DFT results

| formula | space group | theory | formation energy [eV per atom] |
|---|---|---|---|
| PbCdSi₂O₇ | C2 | SevenNet-0 (machine-learned potential) | -1.97 |